Task: estimate the DFT-HSE06 result for a sheet of HfS2 (+3% uniaxial strain in its plane, at right angles to a shortest lattice vector, other dimensions held).
Answer: IP 6.93 eV

Task: estimate the DFT-PBE result for a nanosheet of indium(II) telluride (InTe).
Answer: IP 5.43 eV

Q: What does PBEsol+SOC give for a nanosheet of ordered W$_{0.5}$Mo$_{0.5}$O$_{3}$ (remark: doubtful)?
A: The IP is 8.18 eV.

Q: What does HSE06@PBE give for a nanosheet of indium(II) selenide (InSe)?
A: The IP is 6.39 eV.